We ran r2SCAN+U on FeMg2BiO6 [R3, No. 146] and found that its abs(m_spin) on Fe (SOC) is 3.96 Bohr magnetons.
When Cu6BaAs2 [P4/mmm, No. 123] is calculated with DFT (r2SCAN) (remark: metallic, and in good metals electrons carry most of the heat), the bulk/shear modulus ratio is 2.78, the longitudinal acoustic velocity is 3.93 km/s, the shear wave velocity is 1.94 km/s, the average sound velocity is 2.18 km/s, the TD is 253 K and the minimum phonon thermal conductivity is 0.66 W/m·K.